Relaxed structures from a DFT study of interstitial Pt in GaAl7N8 (Cm)

They can include metastable forms and reference structures, such as a clean host or a free molecule. Learned potentials proposed many of the starting structures, and made any amorphous part.

A periodic cell (Al28Ga4N32Pt, charge +4), relaxed in r2SCAN with forces of up to 0.38 eV/Å left:
65
Lattice="-5.0094 -6.2314 -5.3961 5.0094 -6.2314 5.3961 -5.0098 -6.2314 5.3975" pbc="T T T"
Al -4.872 -7.589 -2.563
N -4.451 -9.36 -1.926
Al -2.484 -9.359 -1.799
Al -2.486 -6.184 -1.778
Al -2.472 -3.129 -1.802
N -4.381 -6.121 -1.721
Al -5.063 -12.472 0.028
N -6.996 -9.36 0.003
Ga -5.075 -9.357 0.024
N -1.944 -9.36 -0.01
Al -0.034 -9.36 0.02
Ga -0.054 -6.276 -0.024
N -1.978 -6.229 0.008
N -2.169 -3.129 0.097
Al -7.543 -10.903 0.917
N -4.416 -10.949 0.873
Al -2.525 -10.917 0.868
N 0.594 -10.897 0.919
N -4.415 -7.769 0.874
Al -2.524 -7.803 0.868
N 0.595 -7.824 0.919
Al -2.708 -4.767 0.868
N 0.605 -4.664 0.941
N 0.603 -1.591 0.942
Pt -0.729 -3.126 1.618
N -1.88 -14.091 2.644
N -1.879 -4.628 2.644
N -6.965 -14.008 2.742
N -1.875 -10.952 2.652
N -6.9 -10.905 2.699
Al -5.013 -10.923 2.657
Al 0.012 -10.886 2.689
Al -5.012 -7.798 2.658
N -1.873 -7.766 2.652
Al 0.012 -7.835 2.689
Al -5.066 -14.031 2.751
Al 0.143 -4.9 2.835
Al -2.416 -9.359 3.403
N -4.328 -9.361 3.451
N -4.391 -6.246 3.549
N -4.472 -15.591 3.612
N -4.39 -12.473 3.55
Al -2.514 -12.437 3.593
N 0.605 -9.36 3.586
Al -2.515 -6.282 3.592
Al 2.523 -6.304 3.618
Al -2.616 -15.591 3.673
N 0.627 -6.37 3.678
Al -4.127 -9.359 5.218
N -1.947 -12.504 5.378
Al -0.054 -12.48 5.421
N -2.154 -9.361 5.357
Ga -0.05 -9.361 5.384
N 3.029 -6.261 5.404
N -1.946 -6.216 5.377
Ga 4.953 -6.213 5.37
Al -2.533 -14.048 6.314
N 0.445 -10.951 6.35
Al -2.4 -7.731 6.349
Al 2.3 -7.722 6.265
Al -2.398 -10.989 6.351
N 0.444 -7.771 6.351
N -1.89 -14.046 8.096
N -1.956 -10.942 8.14
Al -0.057 -10.919 8.146

A periodic cell (Al28Ga4N32Pt, charge +2), relaxed in r2SCAN with forces of up to 0.58 eV/Å left:
65
Lattice="-5.0094 -6.2314 -5.3961 5.0094 -6.2314 5.3961 -5.0098 -6.2314 5.3975" pbc="T T T"
Al -5.02 -7.838 -2.649
N -4.397 -9.38 -1.809
Al -2.513 -9.379 -1.753
N -4.413 -6.27 -1.806
Al -2.518 -6.236 -1.785
N -6.972 -9.377 0.011
Ga -5.026 -9.377 0.014
N -1.903 -9.378 0.03
Al 0.001 -9.378 0.014
Al -5.044 -6.303 -0.027
N -1.978 -6.233 0.012
Ga -0.026 -6.233 -0.006
Ga -0.024 -0.061 -0.006
Pt -0.809 -3.148 0.605
N -4.404 -10.977 0.892
Al -7.516 -10.931 0.897
Al -2.518 -10.942 0.876
N 0.62 -10.936 0.894
N -4.405 -7.779 0.893
Al -2.518 -7.815 0.876
N 0.62 -7.82 0.893
N 0.711 -4.623 0.94
N 0.713 -1.672 0.94
Al -2.706 -4.841 1.01
N -1.854 -11.022 2.633
Al 0.008 -10.997 2.648
Al 0.009 -7.756 2.648
N -1.853 -7.736 2.633
N -1.944 -14.039 2.738
N -6.912 -10.918 2.705
Al -4.993 -10.926 2.668
Al -4.99 -7.834 2.67
N -1.945 -4.718 2.737
Al -0.013 -4.689 2.746
N -6.912 -14.046 2.783
Al -5.036 -14.039 2.78
Al -2.221 -9.379 3.332
N -4.157 -9.381 3.353
N 0.472 -9.377 3.471
Al 2.393 -9.377 3.493
N -4.428 -15.608 3.613
Al -2.536 -15.61 3.624
N -4.401 -12.458 3.574
Al -2.514 -12.477 3.618
N -4.402 -6.299 3.574
Al -2.514 -6.281 3.616
N 0.599 -6.254 3.592
Al 2.493 -6.29 3.613
Al -3.842 -9.378 5.109
N -2.007 -9.378 5.344
N -1.922 -12.509 5.399
Ga 0.102 -9.379 5.374
N 2.417 -9.378 5.379
N 3.034 -6.292 5.41
N -1.922 -6.247 5.397
Al -0.035 -6.223 5.369
Al -2.507 -14.057 6.295
Al -2.308 -10.997 6.387
N 0.434 -11.016 6.356
Al -2.304 -7.759 6.386
N 0.436 -7.742 6.356
Al 2.305 -7.685 6.407
N -1.9 -14.069 8.102
N -1.902 -10.943 8.179
Al -0.026 -10.947 8.179

A periodic cell (Al28Ga4N32Pt, charge +2, atomic moments summing to 1.7 μB), relaxed in r2SCAN with forces of up to 0.20 eV/Å left:
65
Lattice="-5.0094 -6.2314 -5.3961 5.0094 -6.2314 5.3961 -5.0098 -6.2314 5.3975" pbc="T T T"
Al -4.938 -7.741 -2.617
N -4.382 -9.378 -1.83
Al -2.484 -9.378 -1.783
N -4.392 -6.215 -1.777
Al -2.495 -6.224 -1.798
N -6.965 -9.378 -0.014
Ga -5.025 -9.378 0.013
N -1.903 -9.378 0.003
Al -0.001 -9.379 0.003
Al -5.041 -6.298 -0.013
Ga -0.017 -6.269 -0.019
N -1.966 -6.243 -0.005
N -2.467 -3.147 -0.017
N -4.395 -10.97 0.893
Al -7.524 -10.922 0.887
Al -2.507 -10.938 0.867
N 0.613 -10.912 0.897
N -4.395 -7.787 0.894
Al -2.507 -7.819 0.867
N 0.614 -7.846 0.897
Al -2.715 -4.794 0.885
N 0.736 -4.744 0.932
N 0.737 -1.55 0.933
Pt -0.795 -3.146 1.216
N -1.868 -10.985 2.641
N -1.868 -7.772 2.641
N -1.926 -14.052 2.674
Al 0.007 -10.952 2.658
N -6.903 -10.921 2.681
Al -5.002 -10.931 2.67
Al -5.002 -7.827 2.671
Al 0.008 -7.804 2.657
N -1.926 -4.705 2.675
N -6.919 -14.037 2.75
Al -5.038 -14.043 2.752
Al 0.071 -4.783 2.779
N -4.274 -9.379 3.449
Al -2.351 -9.379 3.389
N 0.532 -9.378 3.506
Al 2.454 -9.378 3.531
N -4.432 -15.609 3.596
Al -2.548 -15.61 3.616
N -4.395 -12.476 3.552
Al -2.513 -12.475 3.581
N -4.395 -6.281 3.551
Al -2.513 -6.283 3.581
N 0.617 -6.31 3.619
Al 2.515 -6.301 3.598
Al -4.015 -9.378 5.226
N -2.084 -9.379 5.346
N -1.91 -12.536 5.361
Ga 0.034 -9.38 5.364
Ga -5.028 -6.258 5.377
N 3.043 -6.282 5.391
N -1.911 -6.221 5.361
Al -0.033 -6.227 5.382
Al -2.514 -14.066 6.283
Al -2.339 -11.024 6.348
N 0.427 -11.001 6.34
N 0.427 -7.757 6.338
Al -2.338 -7.733 6.347
Al 2.294 -7.731 6.28
N -1.894 -14.066 8.077
N -1.909 -10.951 8.146
Al -0.029 -10.945 8.15

A periodic cell (Al28Ga4N32Pt), relaxed in r2SCAN with forces of up to 0.41 eV/Å left:
65
Lattice="-5.0094 -6.2314 -5.3961 5.0094 -6.2314 5.3961 -5.0098 -6.2314 5.3975" pbc="T T T"
Al -5.011 -7.848 -2.764
N -4.396 -9.358 -1.814
Al -2.509 -9.364 -1.764
N -4.43 -6.266 -1.817
Al -2.535 -6.241 -1.788
N -6.875 -12.408 -0.011
Al -5.011 -12.412 -0.01
Ga -5.028 -9.356 0.007
N -1.908 -9.381 0.029
N -6.974 -9.348 0.004
Al -0.005 -9.348 0.016
Al -5.054 -6.311 -0.04
N -2.021 -6.29 0.006
Ga -0.031 -6.184 0.009
Ga -0.001 -0.035 0.016
Pt -0.895 -3.539 0.613
Al -7.517 -10.899 0.899
N -4.394 -10.93 0.925
Al -2.511 -10.938 0.895
N 0.617 -10.879 0.895
N -4.414 -7.774 0.912
Al -2.531 -7.834 0.897
N 0.604 -7.803 0.897
Al -2.76 -4.839 0.955
N 0.826 -4.695 0.986
N 0.859 -1.461 0.954
N -1.939 -14.031 2.71
N -1.867 -10.991 2.655
Al -0.002 -10.975 2.651
N -6.919 -10.904 2.71
Al -4.99 -10.879 2.719
Al -5 -7.816 2.692
N -1.869 -7.739 2.656
Al -0.006 -7.746 2.656
Al -0.013 -4.668 2.717
N -6.884 -14.032 2.795
Al -5.019 -14.006 2.787
N -1.997 -4.723 2.752
Al -2.272 -9.367 3.417
N -4.179 -9.331 3.432
N 0.452 -9.361 3.459
Al 2.384 -9.361 3.533
N -4.426 -15.585 3.614
Al -2.531 -15.596 3.605
Al -2.509 -12.478 3.606
N -4.397 -12.433 3.586
N -4.405 -6.276 3.579
Al -2.517 -6.266 3.63
Al 2.496 -6.27 3.616
N 0.6 -6.237 3.601
Al -3.943 -9.215 5.255
N -1.913 -12.514 5.383
N -2.025 -9.33 5.366
Ga 0.146 -9.341 5.389
N 2.289 -9.33 5.361
N 3.044 -6.28 5.416
Al -2.522 -14.034 6.295
Al 2.362 -7.764 6.342
Al -2.3 -10.98 6.365
N 0.38 -11.025 6.361
Al -2.269 -7.674 6.388
N 0.432 -7.687 6.381
N -1.909 -14.053 8.099
N -1.89 -10.929 8.184
Al -0.025 -10.933 8.182

A periodic cell (Al28Ga4N32Pt, charge -2), relaxed in r2SCAN with forces of up to 0.36 eV/Å left:
65
Lattice="-5.0094 -6.2314 -5.3961 5.0094 -6.2314 5.3961 -5.0098 -6.2314 5.3975" pbc="T T T"
Al -5.031 -7.832 -2.733
N -4.486 -6.251 -1.877
Al -2.635 -6.273 -1.918
Al -2.517 -9.371 -1.801
Al -2.498 -3.132 -1.789
N -4.397 -9.283 -1.714
N -2.264 -6.298 -0.096
N -6.928 -12.486 0.025
N -1.969 -12.461 0.027
N -6.943 -9.383 -0.015
N -1.915 -9.367 0.006
Al -0.02 -9.419 -0.004
Al -4.899 -6.248 -0.018
Al -0.038 -3.217 -0.03
N -1.984 -3.062 0.026
Ga -0.029 -0.04 -0.009
Al -5.03 -12.47 0.116
Ga -5.016 -9.329 0.061
Al -7.561 -10.918 0.872
N -4.407 -10.907 0.947
Al -2.523 -10.908 0.915
N 0.582 -10.944 0.896
Al -2.505 -7.822 0.911
Al -2.5 -4.673 0.89
N 0.572 -1.591 0.88
N -4.404 -7.767 0.972
N 0.725 -8.229 1.105
Pt 0.75 -6.209 1.192
N 0.889 -4.144 1.281
N -6.964 -10.915 2.646
N -6.939 -14.058 2.671
Al -5.028 -14.063 2.691
N -1.902 -14.049 2.701
N -1.903 -10.897 2.697
Al -0.019 -10.909 2.673
Al -5.009 -10.85 2.71
Al -4.98 -7.761 2.732
N -1.884 -7.801 2.707
N -1.899 -4.669 2.711
Al 0 -7.855 2.797
Al 0.004 -4.615 2.847
N -4.337 -12.512 3.332
N -4.41 -15.591 3.609
Al -2.517 -15.575 3.599
Al -2.482 -12.479 3.605
N 0.628 -9.417 3.613
N -4.355 -9.281 3.565
Al -2.495 -9.35 3.596
N -4.342 -6.229 3.581
Al -2.457 -6.244 3.607
Al 2.491 -6.248 3.617
N 0.596 -6.25 3.784
Ga -5.49 -11.834 4.792
N -1.787 -12.479 5.37
Ga 0.033 -9.366 5.416
N -1.887 -9.343 5.367
Al -2.434 -14.072 6.33
Al -2.555 -7.841 6.274
N 0.59 -7.795 6.337
Al 2.47 -7.773 6.326
Al -2.362 -10.871 6.359
N 0.612 -10.94 6.358
N -1.851 -14.037 8.15
Al 0.046 -10.926 8.135
N -1.812 -10.928 8.185

A periodic cell (Al28Ga4N32Pt, charge -4), relaxed in r2SCAN with forces of up to 0.33 eV/Å left:
65
Lattice="-5.0094 -6.2314 -5.3961 5.0094 -6.2314 5.3961 -5.0098 -6.2314 5.3975" pbc="T T T"
Al -4.976 -7.832 -2.766
N -4.476 -6.234 -1.957
Al -2.572 -6.234 -1.871
Al -2.514 -9.341 -1.791
N -4.386 -9.295 -1.736
N -6.949 -12.465 0.015
N -1.991 -12.464 0.043
N -6.931 -9.363 -0.043
N -1.971 -9.366 0.024
Al -0.055 -9.203 -0.042
Al -4.718 -6.232 0
N -2.718 -6.23 -0.002
Al -0.059 -3.275 -0.049
N -1.975 -3.096 0.023
Ga -5.018 -9.354 0.051
Al -5.044 -12.464 0.151
Al -7.593 -10.87 0.847
N 0.554 -10.873 0.828
N 0.554 -1.602 0.828
Al -2.554 -10.912 0.95
Al -2.557 -7.805 0.906
Al -2.56 -4.656 0.907
N -4.442 -10.901 0.962
N -4.473 -7.838 1.024
N 0.857 -8.28 1.23
Pt 0.788 -6.24 1.189
N 0.853 -4.198 1.225
N -6.997 -14.061 2.612
N -6.997 -10.867 2.611
Al 0.035 -10.866 2.631
N -1.825 -14.087 2.677
N -1.823 -10.84 2.677
N -1.891 -7.794 2.708
N -1.891 -4.671 2.708
Al -5.031 -14 2.802
Al -5.029 -10.923 2.797
Al 0.005 -7.851 2.826
Al -4.986 -7.792 2.775
Al 0.005 -4.618 2.824
N -4.046 -12.462 3.103
N -4.371 -15.595 3.597
Al -2.502 -15.564 3.586
Al -2.309 -12.464 3.568
Al -2.502 -9.364 3.586
Al 2.494 -9.355 3.604
N -4.369 -9.33 3.592
N -4.352 -6.232 3.579
Al -2.468 -6.233 3.599
Al 2.473 -6.233 3.63
N 0.621 -9.404 3.665
N 0.575 -6.234 3.802
Ga -5.444 -12.451 4.674
N -1.691 -12.465 5.372
N -1.923 -9.336 5.354
Ga 4.963 -6.237 5.395
Ga -0.011 -9.342 5.451
Al -2.584 -7.829 6.244
Al -2.347 -14.047 6.347
Al -2.349 -10.886 6.348
Al 2.453 -7.783 6.346
N 0.536 -10.859 6.423
N 0.565 -7.794 6.361
N -1.837 -14.016 8.206
N -1.838 -10.911 8.206
Al 0.022 -10.903 8.173

A periodic cell (Al28Ga4N32Pt, charge -4, atomic moments summing to 1 μB), relaxed in r2SCAN with forces of up to 0.43 eV/Å left:
65
Lattice="-5.0094 -6.2314 -5.3961 5.0094 -6.2314 5.3961 -5.0098 -6.2314 5.3975" pbc="T T T"
Al -4.969 -7.829 -2.755
N -4.461 -6.233 -1.966
Al -2.559 -6.229 -1.89
Al -2.509 -9.342 -1.795
Al -2.51 -3.123 -1.796
N -4.384 -9.303 -1.734
N -6.95 -12.465 0.033
N -6.941 -9.344 -0.038
N -1.942 -9.341 0.022
Al -0.032 -9.298 -0.001
Al -4.702 -6.235 -0.001
N -2.729 -6.238 0.012
Al -0.033 -3.18 -0.002
N -1.944 -3.123 0.022
Al -5.047 -12.465 0.145
Ga -5.032 -9.352 0.05
Al -7.583 -10.861 0.848
N 0.563 -10.901 0.836
N 0.565 -1.571 0.837
Al -2.542 -10.913 0.926
Al -2.564 -7.805 0.938
Al -2.559 -4.665 0.935
N -4.429 -10.906 0.955
N -4.461 -7.853 1.036
Pt 0.769 -6.234 1.127
N 0.836 -8.279 1.206
N 0.844 -4.186 1.213
N -6.987 -14.079 2.607
Al 0.04 -10.869 2.641
N -6.995 -10.843 2.598
N -1.82 -14.085 2.66
N -1.821 -10.845 2.661
N -1.906 -7.804 2.73
N -1.906 -4.663 2.73
Al -5.029 -13.982 2.761
Al -5.034 -10.946 2.763
Al -4.985 -7.812 2.782
Al -0.001 -7.834 2.81
Al 0 -4.633 2.812
N -4.047 -12.467 3.166
Al 2.426 -6.233 3.531
N -4.389 -15.557 3.626
Al -2.505 -15.545 3.593
Al -2.295 -12.465 3.568
N -4.387 -9.369 3.625
Al -2.504 -9.383 3.596
N -4.35 -6.233 3.574
Al -2.464 -6.234 3.616
N 0.624 -9.394 3.66
N 0.531 -6.233 3.808
Ga -5.542 -12.431 4.71
N -1.642 -12.465 5.346
N -1.928 -9.353 5.36
Ga -0.019 -9.348 5.446
N 3.003 -6.233 5.391
Ga 4.945 -6.237 5.376
Al -2.571 -7.837 6.249
N 0.58 -7.793 6.35
Al 2.467 -7.784 6.322
Al -2.359 -14.005 6.367
Al -2.356 -10.925 6.368
N 0.552 -10.848 6.432
N -1.821 -14.041 8.215
N -1.82 -10.888 8.216
Al 0.025 -10.886 8.177

A periodic cell (Al28Ga4N32Pt, charge -3, atomic moments summing to 0.5 μB), relaxed in r2SCAN with forces of up to 0.54 eV/Å left:
65
Lattice="-5.0094 -6.2314 -5.3961 5.0094 -6.2314 5.3961 -5.0098 -6.2314 5.3975" pbc="T T T"
Al -4.977 -7.818 -2.744
N -4.465 -6.234 -1.933
Al -2.505 -9.336 -1.789
Al -2.559 -6.232 -1.834
Al -2.506 -3.13 -1.789
N -4.379 -9.29 -1.74
N -6.931 -12.465 0.02
N -1.98 -12.465 0.037
N -6.944 -9.362 -0.032
Ga -5.033 -9.347 0.036
N -1.937 -9.341 0.023
Al -0.029 -9.31 -0.006
Al -4.719 -6.234 0.013
N -2.704 -6.235 0.042
Al -0.03 -3.164 -0.009
N -1.938 -3.124 0.023
Al -5.027 -12.465 0.108
Al -7.567 -10.883 0.864
N -4.416 -10.901 0.92
Al -2.53 -10.903 0.936
N 0.578 -10.901 0.855
Al -2.583 -7.813 0.942
Al -2.582 -4.655 0.941
N 0.578 -1.57 0.855
N -4.481 -7.85 1.03
N 0.811 -8.263 1.195
Pt 0.717 -6.235 1.154
N 0.814 -4.206 1.197
N -6.964 -14.055 2.63
N -6.967 -10.871 2.626
N -1.832 -14.084 2.679
Al -5.012 -14.019 2.716
Al -5.012 -10.905 2.713
Al 0.032 -10.881 2.653
N -1.832 -10.845 2.679
N -1.906 -7.801 2.728
N -1.906 -4.665 2.727
Al -0.009 -7.864 2.817
Al -5.006 -7.798 2.774
Al -0.008 -4.604 2.817
N -4.072 -12.464 3.114
N -4.396 -15.576 3.614
Al -2.511 -15.56 3.597
Al -2.316 -12.465 3.571
Al -2.51 -9.368 3.599
N -4.394 -9.35 3.611
N -4.363 -6.233 3.578
Al -2.474 -6.234 3.61
Al 2.472 -6.233 3.627
N 0.629 -9.408 3.657
N 0.58 -6.234 3.76
Ga -5.39 -12.445 4.626
N -1.706 -12.465 5.376
Ga -0.023 -9.351 5.433
N -1.934 -9.336 5.366
Ga 4.971 -6.236 5.395
Al -2.376 -14.039 6.346
Al -2.375 -10.891 6.346
Al -2.557 -7.815 6.262
N 0.593 -7.797 6.318
Al 2.479 -7.794 6.332
N 0.529 -10.848 6.427
N -1.858 -14.017 8.199
N -1.858 -10.911 8.2
Al 0.003 -10.899 8.171

A periodic cell (Al28Ga4N32Pt, charge -1, atomic moments summing to 0.7 μB), relaxed in r2SCAN with forces of up to 0.27 eV/Å left:
65
Lattice="-5.0094 -6.2314 -5.3961 5.0094 -6.2314 5.3961 -5.0098 -6.2314 5.3975" pbc="T T T"
Al -4.97 -7.774 -2.689
N -4.361 -9.32 -1.85
Al -2.383 -3.129 -1.886
Al -2.471 -9.351 -1.806
N -4.409 -6.21 -1.808
Al -2.51 -6.203 -1.809
N -6.9 -12.456 -0.002
N -1.887 -12.426 -0.03
Al -5.001 -12.349 -0.01
N -6.956 -9.345 0
Ga -5.012 -9.314 -0.028
N -1.873 -9.335 -0.009
Al -5.004 -6.258 -0.012
N -1.964 -6.223 -0.018
N -1.805 -3.137 -0.002
N 0.622 -7.757 0.824
Al -7.51 -10.905 0.9
Al -2.487 -10.894 0.876
N 0.632 -10.916 0.854
N -4.369 -10.842 0.884
N -4.381 -7.77 0.884
Al -2.507 -7.785 0.87
Al -2.488 -4.659 0.895
N 0.558 -4.652 0.918
N 0.613 -1.573 0.929
N -4.204 -13.574 1.172
Al 0.003 -10.936 2.625
Al -0.013 -7.737 2.567
N -6.935 -13.995 2.722
Al -5.018 -14.025 2.738
N -1.835 -14.026 2.737
N -6.836 -10.943 2.664
Al -4.954 -10.918 2.666
N -1.892 -10.913 2.677
Al -4.959 -7.783 2.665
N -1.9 -7.786 2.661
N -1.896 -4.65 2.707
Al -0.016 -4.603 2.675
N 0.787 -9.377 3.04
N 0.617 -6.114 3.502
N -4.382 -15.59 3.643
Al -2.5 -15.568 3.599
Al -2.491 -12.468 3.587
N -4.373 -12.441 3.584
Al -2.486 -9.354 3.568
N -4.396 -9.344 3.552
N -4.334 -6.276 3.578
Al -2.456 -6.231 3.585
Al 2.509 -6.246 3.588
Pt 0.739 -8.334 4.764
Al -4.978 -15.576 5.416
N -1.899 -12.47 5.39
Ga -5.046 -12.43 5.355
N -2.185 -9.417 5.414
Al -4.924 -9.344 5.374
Ga -4.98 -6.249 5.368
Ga -0.417 -9.603 6.167
Al -2.502 -14.021 6.292
Al -2.611 -10.996 6.326
Al -2.513 -7.773 6.308
Al 2.62 -7.742 6.325
N 0.667 -11.142 6.434
N -1.828 -13.987 8.055
N -1.888 -10.924 8.099
Al 0.036 -10.954 8.187

A periodic cell (Al28Ga4N32Pt, charge +3, atomic moments summing to 0.8 μB), relaxed in r2SCAN:
65
Lattice="-5.0094 -6.2314 -5.3961 5.0094 -6.2314 5.3961 -5.0098 -6.2314 5.3975" pbc="T T T"
Al -4.85 -7.713 -2.554
Al -2.529 -3.147 -1.871
N -4.347 -9.377 -1.785
Al -2.454 -9.378 -1.77
N -4.382 -6.18 -1.754
Al -2.484 -6.21 -1.801
N -6.974 -9.378 -0.019
Ga -5.033 -9.379 0.04
N -1.895 -9.379 0.011
Al -0.002 -9.379 0.013
Al -5.052 -6.285 0.001
Ga -0.034 -6.273 -0.028
N -1.968 -6.242 -0.012
N -2.379 -3.146 -0.027
Al -2.715 -4.772 0.834
N -4.398 -10.978 0.892
Al -7.525 -10.927 0.887
Al -2.51 -10.942 0.86
N 0.614 -10.925 0.895
N -4.398 -7.779 0.891
Al -2.509 -7.816 0.86
N 0.614 -7.834 0.896
N 0.646 -4.683 0.934
N 0.648 -1.61 0.933
Pt -0.768 -3.145 1.45
N -1.875 -14.11 2.616
N -1.869 -10.984 2.636
N -1.869 -7.772 2.636
N -1.874 -4.644 2.616
N -6.938 -14.033 2.736
Al -5.048 -14.047 2.739
N -6.897 -10.926 2.671
Al -5.003 -10.942 2.663
Al 0.008 -10.94 2.656
Al -5.003 -7.816 2.662
Al 0.008 -7.817 2.657
Al 0.16 -4.813 2.845
N -4.301 -9.378 3.441
Al -2.377 -9.378 3.384
N -4.38 -12.493 3.545
N 0.55 -9.379 3.51
N -4.379 -6.265 3.544
N -4.446 -15.61 3.597
Al -2.578 -15.61 3.633
Al -2.499 -12.478 3.56
Al -2.497 -6.277 3.559
N 0.628 -6.347 3.643
Al 2.525 -6.314 3.594
Al -4.073 -9.379 5.208
N -2.123 -9.378 5.337
N -1.931 -12.525 5.351
Ga 0.013 -9.378 5.352
N 3.041 -6.283 5.383
Ga 4.975 -6.254 5.366
N -1.932 -6.232 5.351
Al -0.043 -6.24 5.397
Al 2.295 -7.752 6.23
Al -2.516 -14.061 6.284
Al -2.366 -11.007 6.336
N 0.432 -10.985 6.332
N 0.433 -7.772 6.332
Al -2.364 -7.75 6.336
N -1.888 -14.062 8.067
N -1.928 -10.954 8.131
Al -0.038 -10.942 8.135

A periodic cell (Al28Ga4N32Pt, charge +4), relaxed in r2SCAN with forces of up to 0.21 eV/Å left:
65
Lattice="-5.0094 -6.2314 -5.3961 5.0094 -6.2314 5.3961 -5.0098 -6.2314 5.3975" pbc="T T T"
Al -5.09 -7.76 -2.68
N -4.366 -9.391 -1.889
N -4.392 -6.265 -1.839
Al -2.518 -6.225 -1.808
Al -2.368 -9.351 -1.52
N -6.867 -12.345 -0.053
Al -4.897 -6.4 -0.076
Al -0.201 -3.119 -0.1
Al -4.97 -12.42 -0.004
Ga -0.034 -12.424 -0.012
N -6.952 -9.34 -0.007
N -1.988 -6.243 0.011
Ga 0.009 -6.245 0.012
N -2.066 -3.111 -0.021
Ga -5.029 -9.388 0.084
Al 0.053 -9.343 0.079
N -1.835 -9.361 0.169
Al -7.512 -10.875 0.913
N -4.368 -10.943 0.938
N 0.623 -10.91 0.944
N -4.347 -7.822 0.934
N 0.625 -7.797 0.949
Al -2.563 -4.684 0.891
N 0.642 -1.689 0.925
Al -2.489 -10.932 0.981
Al -2.47 -7.797 0.988
N 0.328 -4.568 0.974
N -6.944 -14.106 2.675
Al -4.988 -14.035 2.725
N -1.935 -14.037 2.687
N -6.912 -10.932 2.693
Al -5.02 -10.929 2.707
Al -0.02 -10.927 2.714
Al -5.029 -7.813 2.697
Al -0.02 -7.794 2.71
N -2.059 -4.673 2.702
N -1.911 -10.93 2.76
N -1.915 -7.802 2.773
Al -0.197 -4.761 2.767
N 0.595 -9.361 3.529
Al 2.483 -9.358 3.541
Al -2.543 -15.559 3.616
N -4.418 -12.48 3.581
Al -2.518 -12.485 3.605
N -4.464 -9.366 3.601
Al -2.575 -9.377 3.585
N -4.42 -6.269 3.584
Al 2.455 -6.279 3.593
Al -2.536 -6.245 3.597
N 0.571 -6.236 3.598
N -4.442 -15.562 3.651
N -1.806 -12.581 5.341
Ga 0.137 -9.258 5.343
N -1.951 -9.337 5.416
N 3.05 -6.24 5.401
Al -1.583 -11.049 6.216
Al -2.361 -7.581 6.191
Al -2.502 -14.021 6.31
N 0.409 -10.971 6.309
Al 2.463 -7.776 6.308
N 0.569 -7.726 6.338
Pt -3.227 -9.532 7.113
N -1.905 -14.022 8.09
N -1.89 -10.899 8.127
Al 0.116 -10.899 8.205

A periodic cell (Al28Ga4N32Pt, charge +3, atomic moments summing to 0.8 μB), relaxed in r2SCAN with forces of up to 0.39 eV/Å left:
65
Lattice="-5.0094 -6.2314 -5.3961 5.0094 -6.2314 5.3961 -5.0098 -6.2314 5.3975" pbc="T T T"
Al -5.021 -7.795 -2.714
N -4.361 -9.446 -1.857
Al -2.327 -9.165 -1.823
N -4.408 -6.256 -1.822
Al -2.509 -6.187 -1.823
Al -2.485 -3.102 -1.83
Pt -3.278 -11.194 -1.09
N -7.091 -12.455 0.021
N -1.922 -12.434 -0.004
N -7.001 -9.336 -0.032
Ga -5.092 -9.29 -0.011
N -1.845 -9.285 0.02
N -1.953 -6.201 -0.031
N -1.917 -3.087 -0.036
Ga -9.857 -12.44 0.094
N -4.374 -10.963 0.816
N -4.367 -7.758 0.84
Al -2.557 -4.641 0.818
Al -7.546 -10.866 0.914
N 0.588 -10.825 0.943
N 0.617 -7.787 0.926
Al -2.494 -7.739 0.876
N 0.572 -4.639 0.902
N 0.578 -1.62 0.918
Al -2.356 -10.815 1.053
Al -4.864 -7.936 2.596
Al -0.222 -4.681 2.57
N -2.089 -4.625 2.644
Al -4.986 -13.972 2.675
N -1.897 -14.016 2.68
N -6.88 -13.926 2.653
N -6.894 -10.891 2.668
Al -5.006 -10.939 2.696
Al 0.03 -10.897 2.739
N -1.99 -7.812 2.686
Al -0.053 -7.821 2.667
N -1.854 -10.898 2.781
N -4.36 -12.456 3.536
N 0.632 -9.325 3.543
N -4.562 -6.254 3.53
N -4.447 -15.525 3.592
Al -2.556 -15.529 3.575
Al -2.478 -12.469 3.615
N -4.385 -9.411 3.576
Al -2.507 -9.359 3.633
Al -2.48 -6.227 3.569
N 0.084 -6.224 3.581
Al -4.961 -15.528 5.403
Ga -5.015 -12.458 5.364
N -1.91 -12.46 5.41
Al -0.016 -12.454 5.368
Al -5.032 -9.361 5.359
N -1.975 -9.341 5.421
Ga -0.031 -9.328 5.36
Al -0.212 -6.317 5.422
Al -2.513 -13.999 6.293
Al -2.551 -10.915 6.277
N 0.575 -10.919 6.257
Al -2.552 -7.806 6.304
Al 2.473 -7.798 6.279
N 0.587 -7.748 6.292
N -1.773 -14.116 8.014
Al 0.145 -10.814 8.038
N -1.866 -10.876 8.091
Al -1.538 -12.59 8.906
